When the initial uptake of HfCl4 after the inhibitor aniline (100 Pa; a layer with a one-molecule gap in each cell wherever it stays) on pair of bare Cu(100) and, as its reference, amorphous SiO2 with 4.1 OH/nm² (precursor partial pressure 10 Pa) is calculated with transition-state theory on r2SCAN+rVV10 (no better than guessing on published processes) (remark: this method missed its lab check on sticking probabilities; first steps on ideal surfaces, not a film's selectivity; one patch of a glass that a learned potential made; the slab has a lower form; this approach missed its lab check on selectivity; uptake on Cu(100) may be too high), the log10 of the uptake selectivity for Cu(100) over SiO2 (ratio of rates) at 150 °C is 0.0 and the log10 of the uptake selectivity for Cu(100) over SiO2 (ratio of rates) at 250 °C is 0.0.